DFT results

## ordered W0.5Mo0.5Pt2 (space group P4/mmm), +2.4% uniaxial deformation along [001], cell otherwise fixed
DFT-HSE06 results
lowest Γ-point phonon frequency excluding acoustic modes (imaginary reported as negative): 39.41 cm⁻¹

## HfSnO4 (space group Cmmm), -4.5% biaxial strain in the (001) plane
DFT-PBEsol results
lowest Γ-point phonon frequency excluding acoustic modes (imaginary reported as negative): -45.73 cm⁻¹

## N1 Na1 Sn1 (space group P63mc)
rev-vdW-DF2 results
lowest Γ-point phonon frequency excluding acoustic modes (imaginary reported as negative): 35.77 cm⁻¹

## In1 N1 (space group F-43m), (001)-plane biaxial strain: -0.8%
PET-OMat-S+D3(BJ) (machine-learned potential) results
lowest Γ-point phonon frequency excluding acoustic modes (imaginary reported as negative): 450.6 cm⁻¹